{"formula": "Hf2PtSe3Te3", "case": "S substituting for Se (site 2 of 3) in a sheet, substitution level 1/9", "xc": "PET-MAD-S 1.6 (machine-learned potential)", "substitution energy E_sub [eV]": -0.34}